Within DFT (PBEsol), the band of the Ge-H stretch of GeH2 bonded to two Si (the lower in wavenumber of 2 such; one mode per cell) at the reacting site before the step Cl* + H* → HCl(g) (with one atom from each of two neighbouring top atoms that aren't dimerised (SiH-Cl and GeH-H); each site atom also has an outer H) on otherwise H-covered Si(001)-2×1 (2.4 nm² cell) (remark: not checked against measurements; rough, from few k-points) is found to have an infrared intensity (per cell, summed over both in-plane directions) of 230 km/mol.
The band of the C-H stretch of CH2 bonded to C and N (the lower in wavenumber of 2 such; one mode per cell) at the reacting site before the step O-H* + O-Hf(NEtMe)3* → (O)2Hf(NEtMe)2* + HNEtMe (earlier: Hf(NEtMe)4 binds at O-H and loses NEtMe as HNEtMe) on amorphous SiO2 with 4.1 OH/nm² (1.5 nm² cell) was studied in DFT (PBEsol) (remark: not checked against measurements; one small patch, and a learned potential made the glass; rough, from few k-points), where its infrared intensity (per cell, summed over both in-plane directions) equals 65 km/mol.